{"formula": "wurtzite Ga₀.₇₅Sc₀.₂₅N alloyed with La at 12.5% of the cation sites", "case": "fully relaxed, single Ga₃₀Sc₁₂La₆N₄₈ SQS", "xc": "DFT-LDA", "remark": "not checked against measurements", "piezoelectrically stiffened longitudinal sound velocity along the c axis [km/s]": 6.40}
{"formula": "t-phase HfO₂ (P42/nmc) with 6.25% B (cation-site basis) and 1.56% compensating O vacancies (O-site basis)", "case": "fully relaxed, single Hf₃₀B₂O₆₃ SQS", "xc": "DFT (PBEsol)", "remark": "the same calculation in r2SCAN+rVV10 missed its lab check; the tetragonal cell is distorted, and is tetragonal only on average", "mean static relative permittivity at constant strain": 29.2, "smallest eigenvalue of the static εr tensor at zero strain change": 21.0, "intermediate principal static κ at fixed strain": 30.0, "highest principal component of the static clamped-strain permittivity": 36.7}
{"formula": "gas-phase negative ion formation via e⁻ + BiF₂ → BiF + F⁻", "xc": "PBE0-D3(BJ)//ωB97X-D3(BJ)", "remark": "not checked against measurements", "thermodynamic threshold energy at 0 K [eV]": 0.49}
{"formula": "AlN(0001), with NH2 on three in four of the top Al atoms and NH3 on the rest", "case": "etch step *Al + *NH2 + HF(g) + H2O(g) → *Al-F + H2O(g) + NH3(g) (HF turning NH2 into NH3, with H2O as the proton's relay), 1.00 nm² cell", "xc": "rev-vdW-DF2//r2SCAN+rVV10", "remark": "not checked against measurements; includes a rearrangement after desorption; the polar slab has an unscreened field", "overall energy barrier (largest increase from any state to a subsequent one, including desorption) [eV]": 1.61}
{"formula": "4H-SiC", "sg": "P6₃mc", "case": "Cu_Si defect, Si_h site, net magnetic moment 3 μB when the charge is 0 and 2 μB when it is -1", "xc": "DD-r2SCAN", "remark": "such values missed their lab check", "luminescence band width at 0 K for capture of an electron by the defect with charge 0 [eV]": 0.34, "emission bandwidth at 0 K for hole capture by a center of charge -1 [eV]": 0.33}
{"formula": "the gas-phase dissociative ionization e⁻ + RhOBr → RhBr⁺ + O + 2 e⁻", "xc": "PBE0-D3(BJ)//ωB97X-D3(BJ)", "remark": "not checked against measurements", "thermodynamic threshold energy at 0 K [eV]": 12.34}
{"formula": "gaseous TeHF", "case": "name: fluorohydridotellurium", "xc": "binary-encounter-Bethe (BEB) theory on Hartree-Fock orbitals with an ωB97M-V threshold", "remark": "not checked against measurements", "maximum total EI cross section [Å²]": 5.91, "peak position of the electron-impact ionization cross section [eV]": 68}
{"formula": "bare Ru(0001)", "case": "surface Ru atom (bonded to H and 9 Ru, and to B of the adsorbate; level with the adsorbate-free surface's top heavy atom; one of 3 alike) beside intact adsorbed BH3, coverage 0.99 per nm²", "xc": "r2SCAN ΔSCF on r2SCAN+rVV10 geometries", "remark": "its lab check passed, but had no case like this", "Ru 3d5/2 XPS peak position on a Fermi-referenced binding-energy scale calibrated with one measured line [eV]": 279.79, "Ru 3d5/2 relative binding energy (substrate line set to zero) [eV]": -0.20, "initial-state contribution to the Ru 3d5/2 core-level shift relative to the substrate peak [eV]": -0.23, "relaxation contribution to the Ru 3d5/2 chemical shift with respect to the substrate peak [eV]": 0.03}